crystal & symmetry & method & result \\
\hline
WCrCoO6 & P4_2nm, no. 102 & r2SCAN+U shifted to the HSE06 gap & static index of refraction (electronic only) 2.50; optical permittivity ε_opt 6.27; n(589 nm) 2.68; Δn (long-wavelength limit) 0.144; birefringence at 589 nm 0.157; direct absorption edge (α = 1 μm⁻¹) 2.50 eV \\
AmSc2Ra3O9 & P-3m1, no. 164 & r2SCAN shifted to the HSE06 gap & static index of refraction (electronic only) 2.22; optical permittivity ε_opt 4.91; n(589 nm) 2.28; Δn (long-wavelength limit) 0.065; birefringence at 589 nm 0.294; direct absorption edge (α = 1 μm⁻¹) 1.74 eV \\
RbAl(SeO4)2 & P-3 & r2SCAN shifted to the HSE06 gap & static index of refraction (electronic only) 1.64; optical permittivity ε_opt 2.70; n(589 nm) 1.66; Δn (long-wavelength limit) 0.011; birefringence at 589 nm 0.013; Abbe number V_d 57 \\
TlKCsSb & Amm2, no. 38 & r2SCAN+rVV10 shifted to the HSE06 gap & static index of refraction (electronic only) 3.12; optical permittivity ε_opt 9.74; n(589 nm) 3.12; Δn (long-wavelength limit) 1.240; birefringence at 589 nm 1.085; direct absorption edge (α = 1 μm⁻¹) 0.69 eV \\
calcium amidoborane & C2, no. 5 & r2SCAN+rVV10 shifted to the HSE06 gap & static index of refraction (electronic only) 1.66; optical permittivity ε_opt 2.76; n(589 nm) 1.68; Δn (long-wavelength limit) 0.013; birefringence at 589 nm 0.014; Abbe number V_d 48 \\
NbCsBr3Cl3 & R3m, no. 160 & r2SCAN+rVV10 shifted to the HSE06 gap & static index of refraction (electronic only) 2.01; optical permittivity ε_opt 4.03; n(589 nm) 2.21; Δn (long-wavelength limit) 0.016; birefringence at 589 nm 0.076; direct absorption edge (α = 1 μm⁻¹) 2.54 eV \\
BaPbGeO4 & P212121 & r2SCAN shifted to the HSE06 gap & static index of refraction (electronic only) 1.95; optical permittivity ε_opt 3.80; n(589 nm) 2.00; Δn (long-wavelength limit) 0.013; birefringence at 589 nm 0.016; Abbe number V_d 27 \\
LaBaBr5 & C2/c, no. 15 & r2SCAN+rVV10 shifted to the HSE06 gap & static index of refraction (electronic only) 1.97; optical permittivity ε_opt 3.87; n(589 nm) 2.01; Δn (long-wavelength limit) 0.051; birefringence at 589 nm 0.055; Abbe number V_d 28 \\
TiK2I4Cl2 & C2/m, no. 12 & r2SCAN+rVV10 shifted to the HSE06 gap & static index of refraction (electronic only) 2.22; optical permittivity ε_opt 4.91; n(589 nm) 3.01; Δn (long-wavelength limit) 0.211; birefringence at 589 nm 1.214; direct absorption edge (α = 1 μm⁻¹) 2.00 eV \\
tetragonal BiLaOS2 & - & r2SCAN+rVV10 shifted to the HSE06 gap & static index of refraction (electronic only) 3.35; optical permittivity ε_opt 11.2; n(589 nm) 4.09; Δn (long-wavelength limit) 0.875; birefringence at 589 nm 1.322; direct absorption edge (α = 1 μm⁻¹) 1.24 eV \\
plutonium(III) bromide & C2/m, no. 12 & r2SCAN+rVV10 shifted to the HSE06 gap & static index of refraction (electronic only) 2.02; optical permittivity ε_opt 4.08; n(589 nm) 2.08; Δn (long-wavelength limit) 0.123; birefringence at 589 nm 0.148; Abbe number V_d 21 \\
Sn2PdBa3O9 & P-3m1, no. 164 & r2SCAN shifted to the HSE06 gap & static index of refraction (electronic only) 2.40; optical permittivity ε_opt 5.76; n(589 nm) 2.71; Δn (long-wavelength limit) 0.014; birefringence at 589 nm 0.023; direct absorption edge (α = 1 μm⁻¹) 1.90 eV \\